| compound | case | theory | remark | average bond length for the stretching mode [angstrom] | interatomic force constant along the bond axis, from the Cartesian Hessian [eV/Å²] |
|---|---|---|---|---|---|
| a-SiO2 surface at a coverage of 4.1 OH/nm² | band of the antisymmetric Si-Cl stretch of Cl bonded to Si (the lower in wavenumber of 2 such; one mode per cell) at the reacting site after the step O-H* + SiCl4 → O-SiCl3* + HCl, cell covering 1.5 square nanometres | r2SCAN+rVV10 | one small patch, and a learned potential made the glass; the product may have lower forms | 2.033 | 15.2 |